Computed values

Task: estimate the r2SCAN ΔSCF on r2SCAN+rVV10 geometries result for a C atom (in C4H12N2Si; bonded to 3 H and N; one of 4 alike) of reacted SiH2(NMe2)2 (split into C4H12N2Si (on Al and Ru) and 2 × H (on Ru)) on RuAl(110) (clean surface) (θ = 1.00 nm⁻²) (remark: not checked against measurements; other products may be lower).
Answer: initial-state part of the C 1s shift (relative to C bonded to 3 H and N in gaseous SiH2(NMe2)2, after adding the adsorbate-free surface's work function) 0.98 eV

Task: estimate the transition-state theory on ωB97M-V//r2SCAN+rVV10 result for bis(ethylcyclopentadienyl)ruthenium adsorbed on a full inhibitor layer of pivalic acid (bound by tBuCOOH + OH* → C5H9O2* + H2O; 2.8 per nm²), less one molecule per cell, on a-SiO2 (4.1 OH/nm²) (supercell area of 1.45 nm²) (remark: not checked against measurements; one patch of a glass that a learned potential made; the slab has a lower form; with estimated vibrations).
Answer: Arrhenius activation energy of molecular desorption at 250 °C 0.97 eV, log10 of the first-order rate constant for molecular desorption in s⁻¹ at 150 °C 6.7, log10 of the first-order rate constant for molecular desorption in s⁻¹ at 250 °C 8.9 and log10 of the first-order rate constant for molecular desorption in s⁻¹ at 350 °C 10.4

Task: estimate the HSE06 on r2SCAN geometries result for Ta-substituted InGaZnO4 (R3m, 11.1% of the Ga sublattice, 1.4×10²¹ cm⁻³) (crystalline, Ga and Zn in distinct layers, ordered neutral dopants, lattice constants fixed at pristine r2SCAN values, SOC neglected) (remark: this method missed its lab check).
Answer: computed bandgap shift of the undoped host with the same number of added electrons and a uniform compensating background -0.200 eV, blue shift of the absorption edge of the undoped host at the same electron concentration in jellium 1.808 eV, optical effective mass of the undoped host with the same number of electrons added in a jellium background 0.593 m_e and unscreened plasma frequency of the undoped host with the same number of electrons in a jellium background 2.52 eV

Task: estimate the B2GP-PLYP-D3(BJ)//ωB97X-D3(BJ) result for the vapor-phase elimination of atomic O from P(O)H2 to give PH2 (remark: not checked against measurements).
Answer: bond dissociation energy D_0 4.58 eV

Task: estimate the transition-state theory on rev-vdW-DF2//r2SCAN+rVV10 result for tetrakis(dimethylamido)hafnium adsorbed on a full inhibitor layer of acetylacetone (enol) (bound by Hacac + OH* → C5H7O2* + H2O; 3.0 per nm²) on hydroxylated monoclinic ZrO2(-111), with 4.5 bridging OH per nm² (1.33 nm² cell, gas at 10 Pa) (remark: not checked against measurements; with estimated vibrations).
Answer: log10 θ_mol,eq (fractional, non-reactive) at 250 °C -11.3

Task: estimate the r2SCAN ΔSCF on HSE06 geometries result for a Si atom (bonded to 3 O at 1.61 to 1.64 Å and 1 Si at 2.31 Å; 1.5 Å from the defect's centre; 2.1 Å into the amorphous SiO2 from the interface) at an O vacancy (charge 0; 2.5 Å into the amorphous SiO2 from the interface) in a stack of SiO2 on (110)-oriented Si (remark: atoms' shifts narrowly missed their lab check; one small model of the interface; the frozen core made Si's shifts 12% too large in test molecules; includes this model's interface dipole).
Answer: Si 2p binding energy shift with respect to the average in the interior of defect-free silicon 2.62 eV

Q: What does PBEsol (partly with r2SCAN force constants) + T-matrix and Boltzmann transport give for the point defect Zn_i in B1 MgO (charge state +2, free-carrier scattering neglected, defect concentration 1 × 10²⁰ cm⁻³) (remark: the same calculation in r2SCAN missed its lab check on dopants that give free carriers; the defect's scattering is probably a little low)?
A: The lattice thermal conductivity κL at 200 K is 40.6 W m⁻¹ K⁻¹, the lattice thermal conductivity κL at 400 K is 25.2 W m⁻¹ K⁻¹ and the lattice thermal conductivity κL at 600 K is 17.8 W m⁻¹ K⁻¹.

Task: estimate the DFT-r2SCAN result for tetragonal Sc2Au2Sn in P4/mbm (r2SCAN lattice parameters and atomic positions).
Answer: (ρ₀λ)_a, constant mean free path 42.5 ×10⁻¹⁶ Ω m², ρ₀λ product along c (constant mean free path approximation) 8.70 ×10⁻¹⁶ Ω m² and ρ0λ from the directionally averaged conductivity in the constant-mean-free-path approximation 18.5 ×10⁻¹⁶ Ω m²